DFT results

Task: estimate the r2SCAN with a full core hole result for an O atom (neighbours Ga at 1.86 Å (which has 4 O), Ga at 2.03 Å (5 O), Ga at 2.13 Å (5 O), Ga at 2.17 Å (5 O)) in amorphous indium-gallium oxide (1:5 In:Ga) (defect-free, quenched sample 1, 1 eV broadening, energy scale calibrated to ZnO's measured peak) (remark: not checked against measurements; a learned potential made the glass).
Answer: X-ray absorption cross-section σ at O K-edge peak 1 of 4 1.38 Mb, O K-edge XAS peak cross-section (peak 2 of 4) 0.88 Mb, O K-edge NEXAFS cross section at the 3rd of 4 maxima 0.70 Mb and oxygen K-edge X-ray absorption cross section at peak 4 of 4 0.41 Mb

Q: What does r2SCAN with a full core hole give for an O atom (neighbours Ga at 1.87 Å (which has 4 O), Ga at 1.91 Å (4 O), Zn at 2.00 Å (4 O), Zn at 2.38 Å (5 O)) in amorphous gallium-zinc oxide (1:2 Ga:Zn) (defect-free, quenched sample 2, 1 eV broadening, energy scale calibrated to ZnO's measured peak) (remark: not checked against measurements; a learned potential made the glass)?
A: The X-ray absorption cross-section σ at O K-edge peak 1 of 2 is 1.32 Mb and the O K-edge XAS peak cross-section (peak 2 of 2) is 1.01 Mb.

Q: What does LAK with a full core hole on r2SCAN geometries give for an O atom (neighbours Ga at 1.81 Å (which has 4 O), Zn at 1.92 Å (4 O), In at 2.07 Å (5 O)) in amorphous oxide with a metal composition of In:Ga:Zn = 3:2:1 (defect-free, quenched sample 2, 1 eV broadening, energy scale calibrated to ZnO's measured peak) (remark: not checked against measurements; a learned potential made the glass)?
A: The X-ray absorption cross-section σ at O K-edge peak 1 of 3 is 0.85 Mb, the O K-edge XAS peak cross-section (peak 2 of 3) is 1.06 Mb and the O K-edge NEXAFS cross section at the 3rd of 3 maxima is 0.45 Mb.

Task: estimate the r2SCAN with a full core hole result for an O atom (neighbours Ga at 1.83 Å (which has 5 O), Ga at 1.84 Å (4 O), Zn at 2.01 Å (5 O)) in amorphous gallium-zinc oxide (5:1 Ga:Zn) (defect-free, quenched sample 8, 1 eV broadening, energy scale calibrated to ZnO's measured peak) (remark: not checked against measurements; a learned potential made the glass).
Answer: X-ray absorption cross-section σ at O K-edge peak 1 of 3 0.94 Mb, O K-edge XAS peak cross-section (peak 2 of 3) 1.01 Mb and O K-edge NEXAFS cross section at the 3rd of 3 maxima 0.35 Mb

Q: What does LAK with a full core hole on r2SCAN geometries give for the mean spectrum of 8 random O atoms in amorphous oxide with a metal composition of In:Ga:Zn = 1:1:4 (defect-free, quenched sample 5, 1 eV broadening, energy scale calibrated to ZnO's measured peak) (remark: not checked against measurements; a learned potential made the glass)?
A: The absorption cross-section at the only O K-edge peak is 0.92 Mb.

Q: What does r2SCAN with half a core hole give for an O atom (neighbours Ga at 1.83 Å (which has 4 O), Zn at 1.98 Å (5 O), Zn at 2.02 Å (4 O), In at 2.24 Å (6 O); 2.24 Å from the defect) at an O vacancy (charge +2; the missing O was bonded to 2 Ga and 2 Zn; nearest metals Ga at 2.1 Å, Zn at 2.2 Å, Zn at 2.3 Å, Ga at 2.4 Å and In at 3.4 Å) in amorphous phase of InGaZnO4 (3 K/ps quench) (1 eV broadening, energy scale calibrated to ZnO's measured peak) (remark: not checked against measurements; a learned potential made the glass)?
A: The X-ray absorption cross-section σ at O K-edge peak 1 of 2 is 1.08 Mb and the O K-edge XAS peak cross-section (peak 2 of 2) is 0.89 Mb.

Q: What does LAK with a full core hole on r2SCAN geometries give for an O atom (of a hydroxyl; neighbours Ga at 1.87 Å (which has 4 O), Ga at 2.05 Å (5 O); H at 0.997 Å; 1.0 Å from the defect) at interstitial H (charge +1; as a hydroxyl; nearest metals Ga at 2.2 Å, Ga at 2.5 Å, Ga at 2.7 Å, In at 2.8 Å and Ga at 3.3 Å) in amorphous oxide with a metal composition of In:Ga:Zn = 2:2:1 (1 eV broadening, energy scale calibrated to ZnO's measured peak) (remark: not checked against measurements; a learned potential made the glass)?
A: The X-ray absorption cross-section σ at O K-edge peak 1 of 3 is 1.06 Mb, the O K-edge XAS peak cross-section (peak 2 of 3) is 1.29 Mb and the O K-edge NEXAFS cross section at the 3rd of 3 maxima is 0.82 Mb.

Task: estimate the r2SCAN with half a core hole result for an O atom (neighbours Zn at 1.93 Å (which has 3 O), In at 2.19 Å (6 O), In at 2.20 Å (6 O), In at 2.32 Å (5 O); 2.56 Å from the defect) at an O vacancy (charge +2; the missing O was bonded to 2 In and 2 Zn; nearest metals Zn at 2.4 Å, In at 2.5 Å, Zn at 2.7 Å, In at 2.8 Å and Zn at 2.9 Å) in amorphous indium-zinc oxide (1:1 In:Zn) (1 eV broadening, energy scale calibrated to ZnO's measured peak) (remark: not checked against measurements; a learned potential made the glass).
Answer: X-ray absorption cross-section σ at O K-edge peak 1 of 3 1.09 Mb, O K-edge XAS peak cross-section (peak 2 of 3) 0.74 Mb and O K-edge NEXAFS cross section at the 3rd of 3 maxima 0.79 Mb

Task: estimate the LAK with a full core hole on r2SCAN geometries result for an O atom (neighbours Ga at 1.89 Å (which has 4 O), Ga at 1.91 Å (5 O), Ga at 1.98 Å (5 O), Zn at 2.12 Å (4 O); 3.74 Å from the defect) at an O vacancy (charge +2; the missing O was bonded to 2 Ga and 1 Zn; nearest metals Zn at 2.2 Å, Ga at 2.9 Å, Ga at 3.4 Å, Ga at 3.4 Å and Zn at 3.4 Å) in amorphous gallium-zinc oxide (2:1 Ga:Zn) (1 eV broadening, energy scale calibrated to ZnO's measured peak) (remark: not checked against measurements; a learned potential made the glass; includes a lasting rearrangement of the glass).
Answer: X-ray absorption cross-section σ at O K-edge peak 1 of 4 1.37 Mb, O K-edge XAS peak cross-section (peak 2 of 4) 0.74 Mb, O K-edge NEXAFS cross section at the 3rd of 4 maxima 0.62 Mb and oxygen K-edge X-ray absorption cross section at peak 4 of 4 0.64 Mb

Task: estimate the r2SCAN with half a core hole result for an O atom (neighbours Ga at 1.89 Å (which has 4 O), Ga at 1.90 Å (5 O), In at 2.18 Å (6 O)) in amorphous oxide with a metal composition of In:Ga:Zn = 1:4:1 (defect-free, quenched sample 1, 1 eV broadening, energy scale calibrated to ZnO's measured peak) (remark: not checked against measurements; a learned potential made the glass).
Answer: X-ray absorption cross-section σ at O K-edge peak 1 of 3 1.17 Mb, O K-edge XAS peak cross-section (peak 2 of 3) 0.96 Mb and O K-edge NEXAFS cross section at the 3rd of 3 maxima 1.15 Mb